interface-adjacent H interstitial in the Si3N4/GaN(1-100) heterostructure, 4.6 Å from interface 2 in a-Si3N4, bonded to 1 N for q = +1 and to 1 Si for q = -1
functional: HSE06
remark: one site in one model; shallow levels aren't counted
defect charge q stable over the whole GaN bandgap: 1 e